LDA run on GaAlSb2 in P-4m2, P-4m2 ordered phase, 67% dissimilar pairs (remark: doubtful: it includes the strain energy of another functional's geometry) finished: total energy minus that of the P-4m2 configuration in which 22% of pairs are unlike = 2.569 meV atom⁻¹
PET-OMat-S (machine-learned potential) run on Hg3S2Se in P-4m2, P-4m2 ordered phase, 44% dissimilar pairs finished: total energy minus that of the P-4m2 configuration in which 22% of pairs are unlike = 0.410 meV atom⁻¹